Simulation summary

rearranged configuration of F-bearing a-HfO$_2$ after HF adsorption at 0.8 molecules/nm², 1.20 nm² surface cell by r2SCAN+rVV10 (remark: one patch of a glass that a learned potential made) → mean Bader charge before the modification (surface O bonded to 1 H of the added atoms) -1.28 e, mean Bader charge after the modification (surface O bonded to 1 H of the added atoms) -1.28 e, mean length of the intact back bonds to Hf before the modification (surface O bonded to 1 H of the added atoms) 1.942 Å, mean length of the intact back bonds to Hf after the modification (surface O bonded to 1 H of the added atoms) 2.163 Å